Calculated properties

r2SCAN+rVV10 run on α-beryllium chloride, self-localized hole finished: polaron binding energy = 0.55 eV, energy level above the valence band maximum = 1.93 eV, structural distortion energy ΔE_dist = 1.38 eV
r2SCAN+U run on NbWO5 (C2/c, No. 15), neutral point defect v(Nb), μ_Nb at the Nb-rich limit (remark: Another defect let the crystal relax to a form that is 6 meV per atom lower, so the crystal is unstable at 0 K) finished: change in net magnetisation = 3 Bohr magnetons
r2SCAN with HSE06 band edges run on Mg2C3 (Pnnm), C vacancy, site 4g at 0.21 0.88 0, in the growth that favours it most finished: formation energy ΔEf with the Fermi level at the center of the bandgap = 2.01 eV
r2SCAN run on (1 0 0) titanite-type CaGe2O5 surface (C2/c, No. 15), terminated by O over O and CaGe2O, from the bulk band edges finished: E_vac − E_VBM = 7.2 eV
HSE06 run on 4H-silicon carbide, (F(i) + Be(Si)) complex (remark: the host may rearrange around Be_Si–F_i(+1); Be_Si–F_i can rearrange into a lower defect) finished: total magnetization for charge state q = +1 = 0 Bohr magnetons
r2SCAN+rVV10 run on ZnSn2F6 (C2/m, No. 12) finished: E_exf = 23.2 meV/Å^2, E_exf = 74 meV per atom, exfoliation energy without layer relaxation = 32.9 meV/Å^2
r2SCAN run on La2Rh5B4 (Fmmm), (111) surface, ending in half a plane of Rh over La finished: work function φ = 3.1 eV
r2SCAN+rVV10 run on Sc2Te1.5S1.5 (Fddd, No. 70), random solid solution finished: formation enthalpy = -1.8 eV atom⁻¹
r2SCAN run on Sc7AsS5 (Cmcm), (010) surface, ending in half a plane of Sc over 2 Sc and 2 S and, on the other side, ending in half a plane of Sc over 2 Sc and As finished: average surface energy of the two slab faces = 1.34 J/m2, mean surface stress (fxx + fyy)/2 (tension positive) = 0.1 N/m
PBE0 run on HfO2 (Pca21), Ti on Hf's site finished: (+1/0) donor level above the valence band = 0.88 eV, acceptor ionization energy (0/−1) = 4.11 eV, (−1/−2) double acceptor level above the valence band = 5.61 eV
r2SCAN with HSE06 band edges run on diamond cubic silicon (Fd-3m, No. 227), point defect Pt(Si) finished: (+1/0) donor level above the valence band = 0.36 eV, donor ionization energy (+1/0) = 0.79 eV, acceptor ionization energy (0/−1) = 1.04 eV, (0/−1) acceptor level below the conduction band = 0.10 eV [expt.: Si (Fd-3m): defect level above the valence band = 0.31 eV (for Pt, donor), defect level below the conduction band = 0.85 eV (for Pt, donor level, substitutional), defect level above the valence band = 0.87 eV (for Pt, acceptor), defect level below the conduction band = 0.23 eV (for Pt, acceptor, -/0, substitutional)]
r2SCAN with HSE06 band edges run on Ca4P6O19 (P-1, No. 2), point defect v(Ca), 2i site at (0.19, 0.01, 0.63) (remark: further charges may be stable) finished: emission FWHM at room temperature for electron capture in charge state -1 = 0.97 eV
r2SCAN with HSE06 band edges run on MgB4 (magnesium tetraboride) (Pnma, No. 62), point defect Al(B), 4c site (0.05, 0.25, 0.65), most favorable growth conditions for this defect finished: formation energy (charge 0, Fermi level at VBM) = 2.76 eV
HSE06 run on Rb4Mg3H10 (Cmce, No. 64), point defect Li(i) (remark: further charges may be stable) finished: (+1/0) donor level above the valence band = 3.78 eV, donor ionization energy (+1/0) = 0.68 eV
r2SCAN run on (1 0 0) ThRh4B4 surface (P42/nmc, No. 137), terminated by half a layer of Rh over B finished: surface energy per unit area = 2.2 J/m2
r2SCAN+rVV10 run on (0 0 1) La5P4Se surface (Immm, No. 71), terminated by half a layer of LaSe over P finished: half the trace of the surface stress tensor (tensile positive) = 0.6 N/m
HSE06 run on (1 1 2) Ba5Sb3F surface (I4/mcm, No. 140), terminated by half a layer of Ba2F2 over Ba, from the bulk band edges finished: electron affinity = 1.3 eV
HSE06 run on m-zirconia, (F(i) + C(O)) complex (remark: C_O–F_i can rearrange into a lower defect) finished: total magnetization for charge state q = -3 = 0 Bohr magnetons
r2SCAN+rVV10 with HSE06 band edges run on InSbSe (Pm, No. 6), point defect F(Se), 1b lattice site, (x, y, z) = (0.08, 0.5, 0.81), growth limit where this defect forms most easily finished: formation energy ΔEf with the Fermi level at the center of the bandgap = 1.28 eV
r2SCAN run on (0001) C14 Laves phase ScRe2 surface, terminated by Re over Sc finished: work function φ = 3.3 eV
r2SCAN run on (10-10) ω-tungsten diboride surface, terminated by half a layer of B over W2B3 finished: half the trace of the surface stress tensor (tensile positive) = 1.6 N/m
r2SCAN+U run on WxRh1−xO2 (x = 0.75) (P42/mnm, No. 136), random solid solution finished: mean abs. μ_spin in Rh spheres = 0.12 Bohr magnetons, mean abs. μ_spin in W spheres = 0.79 Bohr magnetons
HSE06 run on 4M-yttrium fluoroselenide, point defect Cl(Se), 2e Wyckoff site, (x, y, z) = (0.16, 0.25, 0.99) (remark: further charges may be stable) finished: (+1/0) donor level above the valence band = 2.98 eV, donor ionization energy (+1/0) = 0.07 eV
r2SCAN run on Co2O(PO4) (I41/amd, No. 141), (1 0 3) face, terminated by O over O finished: work function φ = 7.9 eV
r2SCAN with HSE06 band edges run on Cu2CdSiS4 (Pmn21), Cu on Cd's site finished: acceptor ionization energy (0/−1) = 0.13 eV, (0/−1) acceptor level below the conduction band = 2.20 eV
r2SCAN run on (2 0 -1) Ba4YPt3O12 surface (C2/m, No. 12), terminated by Y over Ba finished: work function φ = 1.7 eV
r2SCAN run on (1 1 0) M-type yttrium tantalate surface, terminated by YO over O, from the bulk band edges finished: electron affinity = 1.0 eV
r2SCAN run on (0 0 1) Rb2Ag(SCN)3 surface (P21/c, No. 14), terminated by S over Ag finished: half the trace of the surface stress tensor (tensile positive) = 0.0 N/m
r2SCAN run on (3 1 1) Y2ZnO4 surface (C2/m, No. 12), terminated by ZnO (out of Y2ZnO4) over Y2O3 (out of Y2ZnO4) and Y2ZnO4, from the bulk band edges finished: electron affinity = 2.4 eV
r2SCAN with HSE06 band edges run on Ba2Bi2O5 (P21/c, No. 14), point defect K(Ba), defect formation energy minimized over growth conditions finished: formation energy ΔEf with the Fermi level at the center of the bandgap = -0.01 eV
r2SCAN with HSE06 band edges run on Cu2AlBSe4 (I-4, No. 82), point defect H(i) finished: ZPL of the conduction-band-to-defect transition (initial charge state +1) = 1.86 eV, lattice relaxation energy for electron capture by the +1 charge state = 1.66 eV
r2SCAN+rVV10 run on (1 0 1) chalcopyrite MgSnAs2 surface (I-42d, No. 122), terminated by half a layer of As over Mg, As and Sn, from the bulk band edges finished: E_vac − E_VBM = 4.8 eV